First-principles data

Se vacancy with added 2 H near the interface of amorphous HfO2 on monolayer WSe2, z = 1.6 Å into the WSe$_{2}$ monolayer, with z = 0 at interface 1 by HSE06+D3(BJ) (remark: one site in one model; not checked against measurements) => binding energy (positive if bound) relative to 2 separate atoms of interstitial H 0.3 Å into the monolayer WSe2 (Fermi level at the VBM of monolayer WSe2) -1.06 eV, binding energy (positive if bound) relative to 2 separate atoms of interstitial H 0.3 Å into the monolayer WSe2 (Fermi level at mid-gap of monolayer WSe2) -0.33 eV, binding energy (positive if bound) relative to 2 separate atoms of interstitial H 0.3 Å into the monolayer WSe2 (Fermi level at the CBM of monolayer WSe2) 0.72 eV